DFT results

GGA-PBEsol run on cubic Pd₂Yb [Fd3̄m] (remark: doubtful: two programs disagree under PBEsol) finished: density of states within about 0.2 eV of the Fermi level = 0.637 states/eV per atom
WC+SOC run on tetragonal In₅MnYb [P4/mmm] finished: density of states within about 0.2 eV of the Fermi level = 0.886 states/eV per atom, largest spin moment on one atom = 3.232 μB
LDA run on Fe2Co3Pt2Ni [Pmm2] finished: net magnetic moment = 1.51 μB/atom
GGA-PBEsol run on tetragonal AgSrAsS₄ [I4̄] (remark: doubtful: it relaxed to a cell whose proportions differ from the given one's by over 8%) finished: volume = 27.5 Å³/atom
LAK run on tetragonal IrCa₂O₄ [I4/mmm] finished: density of states within about 0.2 eV of the Fermi level = 0.513 states/eV per atom
r²SCAN run on BaZrAs2 [P63/mmc] finished: density = 5.860 g/cm³, mean distance to the nearest neighbour = 2.901 Å, lattice constant a = 4.088 Å, lattice constant c = 14.82 Å, mean distance from the Zr site to its 6 nearest neighbours = 2.787 Å
optB88-vdW run on orthorhombic Sn₂CuNiPd₄ [Pmmm] (remark: doubtful: it includes the strain energy of another functional's geometry) finished: formation energy = -0.34 eV/atom
MGGAC run on tetragonal InCuPd₂ [P4/mmm] (remark: doubtful) finished: mean Fermi velocity = 6.196 10⁵ m/s
PET-OMat-S (machine-learned potential) run on tetragonal ordered AgBr₀.₅I₀.₅ [P4/mmm] finished: bulk modulus = 35 GPa
vdW-DF-cx run on tetragonal SnCu₄O₅ [I4/m] (remark: doubtful: it includes the strain energy of another functional's geometry) finished: formation energy = -0.79 eV/atom
GGA-PBEsol run on rhombohedral NaCl [R3m], -3% isotropic strain within the (112̄0) plane finished: hole mass (harmonic mean over directions) = 1.998 m_e, energy relative to the unstrained cell = 1.668 meV/atom, mean in-plane stress, positive in tension = -0.171 GPa
HSE run on tetragonal Pb₄BeS₃Se₂ [I4/mmm] finished: volume = 27.3 Å³/atom
MACE-MPA-0 (machine-learned potential) run on rhombohedral YbKO₂ [R3̄m] finished: formation energy = -2.11 eV/atom
GGA-PBEsol run on orthorhombic In₄PtIrBa₂ [Amm2], +1% uniaxial deformation along [010] finished: energy relative to the unstrained cell = 0.584 meV/atom, uniaxial stress, positive in tension = 0.652 GPa
r²SCAN run on BeHgCuSe3 [Imm2] finished: density of states within about 0.2 eV of the Fermi level = 0.368 states/eV per atom
MACE-MPA-0 (machine-learned potential) run on monoclinic PtI₂Br [C2/c], +1% isotropic strain within the (001) plane finished: volume = 35.8 Å³/atom
rev-vdW-DF2 run on Te3As4 [R-3m], +3% uniaxial strain along [0001], other dimensions held (remark: doubtful: the k-mesh, or the interpolation on it, may be too coarse) finished: density of states within about 0.4 eV of the Fermi level = 0.201 states/eV per atom
SevenNet-0+D3(BJ) (machine-learned potential) run on AgZn2GaS2Se2 [Cm] finished: bulk modulus = 62 GPa
HSE06+D3(BJ) run on monoclinic Zr₂Hf₂Se₇Te [Cm], under an applied pressure of 1.5 GPa (remark: doubtful: the gap is so narrow that the bands may be crossed or inverted) finished: theoretical band gap = 0.06 eV
LDA run on orthorhombic Ru₄AgCo₂ [Imm2] finished: density of states within about 0.2 eV of the Fermi level = 1.218 states/eV per atom, spin polarisation near the Fermi level = -15.13 %, largest spin moment on one atom = 1.050 μB
GGA-PBEsol run on trigonal FePtPdTe₆ [P312] finished: volume = 23.3 Å³/atom
r2SCAN+rVV10 run on triclinic Sc₂Si₄O₁₁ [P1̄] (remark: doubtful) finished: hole mass (harmonic mean over directions) = 5.438 m_e
PET-OMat-S (machine-learned potential) run on trigonal Bi₃Al₂Ga [P3m1], lattice fixed to that of GaAl₂Sb₃ finished: elastic constant C44 = 17.46 GPa, Poisson's ratio (Hill average) = 0.349, longitudinal speed of sound in a polycrystal = 3.562 km/s, transverse speed of sound in a polycrystal = 1.713 km/s, elastic Debye temperature = 184.2 K
r²SCAN run on YCoZn4 [F-43m] finished: median energy of the optical transitions = 1.862 eV